First-principles data

rVV10 gives rock salt MgS (remark: doubtful: it includes the strain energy of another functional's geometry) a formation energy of -1.60 eV per atom. In experiments on it, the formation enthalpy is -347 kJ/mol (298 K). DFT-PBE gives cubic perovskite O₃PbSn (initial space group: Pm-3m) a formation energy of -1.32 eV per atom. revPBE predicts that HfTaW (Imma, #74) (remark: doubtful: it includes the strain energy of another functional's geometry) has a formation energy of -0.07 eV per atom. PET-OMat-S (machine-learned potential) gives ordered MoSe₀.₅Te₁.₅ (P3m1, #156) (remark: doubtful: it includes the strain energy of another functional's geometry) a formation energy of -0.33 eV per atom. DFT-PBEsol predicts that ScAlAs2 (P4/mmm) has a formation energy of -0.74 eV per atom. DFT (LDA) predicts that Hf₂Se₈TaZr (P2/m, #10) (remark: doubtful: it includes the strain energy of another functional's geometry) has a formation energy of -1.17 eV per atom. MACE-MPA-0 (machine-learned potential) predicts that BInN₄Y₂ (Cm, #8) has a formation energy of -0.79 eV per atom. DFT (LDA) gives anatase O₂Ti (remark: doubtful: it includes the strain energy of another functional's geometry) a formation energy of -3.44 eV per atom. Measurements on it find a formation enthalpy of -940 kJ/mol (anatase, 298 K). PET-MAD-S 1.6 (machine-learned potential) gives BInSb₂ (P3m1, #156) a formation energy of 0.34 eV per atom. PBE+U predicts that CuF₆K₂Mn (P4mm, #99) has a formation energy of -2.71 eV per atom. DFT-PBE gives MoO₄Zr (P2₁, #4) (remark: doubtful: it includes the strain energy of another functional's geometry) a formation energy of -2.49 eV per atom. DFT-PBE predicts that V3Al9Sn (P63/mmc) has a formation energy of -0.04 eV per atom.